Calculated properties

La4O3 (I4/mmm, No. 139) (-1% isotropic strain within the (001) plane) was studied in SevenNet-0 (machine-learned potential), where its energy relative to the unstrained cell equals 2.268 meV/atom and its mean in-plane stress, positive in tension equals -1.871 GPa. Pb2HfSnO6 (P4/mmm, No. 123) was studied in evGW@r2SCAN, where its calculated band gap equals 2.79 eV. Within DFT-PBEsol, CsMg4SbAs2 (P4/mmm, No. 123) (+2% (100) biaxial strain, out-of-plane dimension fixed) is found to have a mean electron mass of 0.17 m_e. copper zinc germanium sulfide (Ama2, No. 40) (-3% isotropic strain within the (001) plane) was studied in hybrid DFT (HSE06) (remark: doubtful: the cell may not be fully relaxed), where its lattice constant c equals 11.08 Å, its density equals 4.374 g/cm³, its mean distance to the nearest neighbour equals 2.257 Å, its shortest distance from Ge to its first shell of neighbours equals 2.190 Å, its longest distance from Ge to its first shell of neighbours equals 2.287 Å and its strain normal to the (001) plane equals 5.051 %. In experiments on unstrained Cu2ZnGeS4 (orthorhombic, Pmn21), the density is 4.34 g/cm³ (experimental density). L12-ordered Cu3Ag was studied in SevenNet-0 (machine-learned potential), where its longitudinal speed of sound in a polycrystal equals 4.239 km/s, its transverse speed of sound in a polycrystal equals 1.991 km/s and its elastic Debye temperature equals 281.0 K. Hf2Mn2N (Cmmm, No. 65) was studied in DFT-PBEsol, where its calculated band gap equals 0.00 eV. Within HSE12, C2H6Zn (P21/c, No. 14) (at a pressure of 4 GPa) is found to have a calculated band gap of 5.53 eV. Cu3Rh2PtNi2 (Cm, No. 8) was studied in DFT (r2SCAN), where its density of states within about 0.2 eV of the Fermi level equals 0.957 states/eV per atom, its spin polarisation near the Fermi level equals -42.53 % and its largest spin moment on one atom equals 0.850 μB. Within SevenNet-l3i5 (machine-learned potential), GaB5P6 (P3m1, No. 156) (-1.5% isotropic strain within the (10-10) plane) is found to have a volume of 12.6 Å³/atom. Within optB88-vdW, Ni3Sn (Fm-3m, No. 225) (at a pressure of 16 GPa) is found to have a density of states within about 0.2 eV of the Fermi level of 0.631 states/eV per atom and a mean Fermi velocity of 5.115 10⁵ m/s. AgPdNiGa (Pmmm, No. 47) was studied in DFT (r2SCAN) (remark: doubtful), where its mean Fermi velocity equals 3.939 10⁵ m/s. Within SCAN, NbW2CN2 (Amm2, No. 38) (uniaxial [100] strain of -3%) is found to have a calculated band gap of 0.00 eV. Within MS-PBEl, CrRh6Ag (P4/mmm) is found to have a volume of 13.9 Å³/atom. Within PET-OMat-S (machine-learned potential), MoFeIrSi (R3m, No. 160) is found to have an elastic constant C44 of 80.37 GPa, a highest zone-centre vibration of the computed cell of 285.9 cm⁻¹, a Poisson's ratio (Hill average) of 0.326, a longitudinal speed of sound in a polycrystal of 5.347 km/s, a transverse speed of sound in a polycrystal of 2.716 km/s and an elastic Debye temperature of 382.5 K. Ni7Al2 (P-3m1, No. 164) was studied in BEEF-vdW, where its density of states within about 0.2 eV of the Fermi level equals 0.855 states/eV per atom. manganese monosilicide (Pm-3m, No. 221) was studied in DFT (r2SCAN) (remark: doubtful), where its shear modulus (Hill average) equals 129.2 GPa, its Young's modulus (Hill average) equals 331.9 GPa, its elastic constant C11 equals 392.7 GPa, its elastic constant C44 equals 151.7 GPa, its Poisson's ratio (Hill average) equals 0.285 and its longitudinal speed of sound in a polycrystal equals 8.120 km/s. Within SCAN, SrMg2Ir4Si4 (I-42m, No. 121) (remark: doubtful: it includes the strain energy of another functional's geometry) is found to have an energy of formation of -0.81 eV/atom. ZnSc2GeO6 (P4/mmm, No. 123) was studied in WC (remark: doubtful: it includes the strain energy of another functional's geometry), where its energy of formation equals -1.96 eV/atom. Within DFT-PBEsol, Hf4N5 (C2/m, No. 12) is found to have an energy of formation of -1.79 eV/atom. Within DFT-PBEsol, Cs3InF6 (I4/mmm, No. 139) is found to have an onset of strong absorption (10 per μm) of 6.219 eV, a reflectance at 589 nm of 4.853 %, a refractive index at 589 nm of 1.565, an extinction coefficient at 589 nm of 0.000 and an extinction coefficient at 193 nm of 0.195. MoW3S3Se5 (P3m1, No. 156) was studied in HSE06+D3(BJ) (remark: doubtful: it includes the strain energy of another functional's geometry), where its energy of formation equals -0.76 eV/atom. Within MS1, BaAl2TiO6 (R32) is found to have a hole mass (harmonic mean over directions) of 1.036 m_e. Within RPA@r2SCAN, scandium phosphate (Cmcm, No. 63) is found to have an energy of formation of -3.09 eV/atom. indium oxide (C2/m, No. 12) was studied in GW (G₀W₀@r2SCAN), where its calculated band gap equals 1.62 eV. In the lab, In2O3 (bixbyite, Ia-3) shows a band gap of 2.9 eV. Ca4Zn2N2AsP (Pm, No. 6) was studied in hybrid DFT (HSE06), where its calculated smallest direct gap equals 1.806 eV. Within DFT-PBEsol, In4HgTe3 (Cmmm, No. 65) is found to have a density of states within about 0.4 eV of the Fermi level of 0.407 states/eV per atom. Within SevenNet-l3i5 (machine-learned potential), Sc5Ag4In (P4/mmm) (+2.25% biaxial strain in the (001) plane) is found to have a volume of 21.2 Å³/atom. Within TM, Al2B6N5P3 (P3m1, No. 156) (uniaxially strained by +2% along [1-100], zero transverse strain) is found to have a median energy of the optical transitions of 7.037 eV. L12 CrPd3 (Pm-3m) (+1.6% biaxial strain in the (001) plane, other dimensions held) was studied in r2SCAN+rVV10, where its calculated band gap equals 0.00 eV. CClSb (I4mm, No. 107) (at a pressure of 1.5 GPa) was studied in r2SCAN+D3(BJ), where its volume equals 30.3 Å³/atom. Within rSCAN, C49 zirconium disilicide (at a pressure of 20 GPa) is found to have a density of states within about 0.2 eV of the Fermi level of 0.166 states/eV per atom. Nb5MoSi2 (P-4m2) was studied in DFT (LDA), where its density of states within about 0.2 eV of the Fermi level equals 0.983 states/eV per atom.